r2SCAN+U predicts that NiSbBO5 (C2/c) has an average volume of nickel atoms by Bader partitioning of 10.2 Å3, an average volume of antimony atoms by Bader partitioning of 8.6 Å3, an average volume of boron atoms by Bader partitioning of 1.2 Å3 and an average volume of oxygen atoms by Bader partitioning of 12.0 Å3.
DFT-r2SCAN gives tetragonal CeCo2As2 (I4/mmm) an average volume of cerium atoms by Bader partitioning of 19.9 Å3, an average volume of cobalt atoms by Bader partitioning of 12.5 Å3 and an average volume of arsenic atoms by Bader partitioning of 19.0 Å3.
DFT-r2SCAN gives In4Sn5Bi (P4/mmm) an average volume of indium atoms by Bader partitioning of 25.4 Å3, an average volume of tin atoms by Bader partitioning of 28.3 Å3 and an average volume of bismuth atoms by Bader partitioning of 30.6 Å3.
DFT-r2SCAN predicts that tetragonal TaNbS (P4/nmm) has an average volume of tantalum atoms by Bader partitioning of 17.1 Å3, an average volume of niobium atoms by Bader partitioning of 15.1 Å3 and an average volume of sulfur atoms by Bader partitioning of 19.7 Å3.